Calculated properties

Q: What does EV93 give for rhombohedral CsIBr6 (R-3m)?
A: The mean electronic dielectric constant ε_∞ is 5.215 and the n_∞ (orientational average) is 2.284.

Q: What does PET-OMat-S+D3(BJ) (machine-learned potential) give for rhombohedral Bi2S2Se (R-3m) (ε_[1-100] = -0.8%, uniaxial)?
A: The average volume per atom is 26.6 Å³ per atom.